Calculated properties

## (101)-oriented α-cristobalite SiO2 with a single-silanol surface concentration of 4.9 × 10¹⁴ cm⁻², C atom (in C8H12HfNO2; bonded to 3 H and N; one of 2 alike) of the adsorbed product of the step O-Hf(C5H5)(NMe2)2* + HCOOH → O-Hf(C5H5)(NMe2)(O2CH)* + HNMe2 (earlier: HfCp(NMe2)3 binds at O-H and loses NMe2 as HNMe2), coverage 0.61 per nm²
r2SCAN ΔSCF on r2SCAN+rVV10 geometries results
remark: not checked against measurements; the product may have lower forms
C 1s binding energy shift vs. C bound to 3 H and N in HfCp(NMe2)3 vapor: 0.13 eV
C 1s XPS binding energy shift due to initial-state effects, relative to C attached to 3 H and N in HfCp(NMe2)3 precursor vapor: 0.54 eV
C 1s XPS shift, final-state part (ref. C bonded to 3 H and 1 N in HfCp(NMe2)3 gas): -0.41 eV